[PBEsol] GaTl₂Zr (I4/mmm): formation energy = -0.1 eV/atom
[HSE06] InSbSe₂ (P4/mmm): formation energy = -0.2 eV/atom
[PBEsol] RuPt2Al4 (C2/m): formation energy = -0.6 eV/atom
[HSE06] Ta3W (Immm): formation energy = -0.1 eV/atom
[PBEsol] Cd₃PbSeTe₃ (Pmm2): formation energy = -0.3 eV/atom
[PBEsol] GaFeMnW (P4₂22): formation energy = -0.1 eV/atom
[LDA] ScNa₂PSe₂S₂ (P2/m) (remark: doubtful: it includes the strain energy of another functional's geometry): formation energy = -1.2 eV/atom
[r²SCAN] Ge₂SnSSe₂ (C2), C2 ordered phase, 50% dissimilar pairs: formation energy = -0.2 eV/atom
[PET-MAD-S 1.6 (machine-learned potential)] Ga₂InSc₃N₆ (Amm2): formation energy = -1.1 eV/atom
[PBEsol] Sn₄AuPt₂ (R3̄m): formation energy = -0.5 eV/atom
[PET-OMAD-S (machine-learned potential)] BiAgNa₂S₄ (P4̄2c), P4̄ ordered phase, 67% dissimilar pairs: formation energy = -0.4 eV/atom
[PBEsol] ordered Ba₀.₅Ca₀.₅ZnBi₂ (Imma): formation energy = -0.4 eV/atom
[rev-vdW-DF2] ordered TlAlSe₁.₅Te₀.₅ (Pm): formation energy = -0.4 eV/atom
[r²SCAN+rVV10] W2Rh2CoAl5 (P-1), P-1 order (remark: doubtful: it includes the strain energy of another functional's geometry): formation energy = -0.5 eV/atom
[PET-OMat-S (machine-learned potential)] Co₆RhMo (P4/mmm): formation energy = 0.1 eV/atom
[LDA] Au₄Cd₃Sr (P3m1) (remark: doubtful: it includes the strain energy of another functional's geometry): formation energy = -0.2 eV/atom
[RPA@r²SCAN] AgSrBaP (F4̄3m): formation energy = -0.7 eV/atom
[HSE06] GeSi₆C (Amm2) (remark: doubtful: it includes the strain energy of another functional's geometry): formation energy = 0.2 eV/atom
[r²SCAN] RhFe₄Ti₅ (P4/mmm) (remark: doubtful): formation energy = -0.4 eV/atom
[MACE-MPA-0 (machine-learned potential)] Al₂SiO₅ (Cmcm): formation energy = -3.0 eV/atom [expt.: Al2SiO5 (phase not stated): formation enthalpy = -2590.3 kJ/mol (298 K)]
[PET-OMat-S (machine-learned potential)] Al₃Ni₂Pt (P4/mmm): formation energy = -0.7 eV/atom
[RPA@r²SCAN] TaGe (F4̄3m): formation energy = 1.1 eV/atom
[SCAN] Sn₅C₃Ge₂ (P3m1) (remark: doubtful: it includes the strain energy of another functional's geometry): formation energy = 0.8 eV/atom
[PET-OMat-S (machine-learned potential)] V3WGe8 (Immm): formation energy = -0.1 eV/atom
[MACE-MPA-0 (machine-learned potential)] ZnMn₆Ge (P6̄m2): formation energy = 0.0 eV/atom
[r²SCAN+rVV10] AlAgRu₃Mo₃ (Pmm2): formation energy = 0.2 eV/atom
[LAK] D019 InTi₃: formation energy = -0.1 eV/atom
[r²SCAN] Sn₃Cu (Pm3̄m): formation energy = 0.4 eV/atom
[PBEsol] Hf2S3 (C2/m): formation energy = -1.7 eV/atom
[PBEsol] ordered Ba₀.₅Sr₀.₅Al₂O₂Se₂ (C222): formation energy = -1.9 eV/atom
[r²SCAN] PdCaBN (P4/nmm): formation energy = -1.1 eV/atom
[r²SCAN] Bi2LaAlO6 (R3): formation energy = -2.3 eV/atom